Simulation summary

SevenNet-0 (machine-learned potential) predicts that orthorhombic Hf3NbO8 [Cmmm] (remark: without LO-TO splitting) has a maximum zone-center phonon frequency (no LO-TO splitting) of 617 cm^-1.
r2SCAN predicts that orthorhombic Cd2Y4Au4ZnAgIn6 [Imm2] has a mass per unit volume of 9.264 g/cm3, a mean nearest-neighbour distance of 2.897 Å, a lattice parameter along the a axis of 7.580 Å, a b of 13.57 Å, a c lattice constant of 7.775 Å and a Cd-site bond length averaged over the 11 nearest neighbours of 3.184 Å.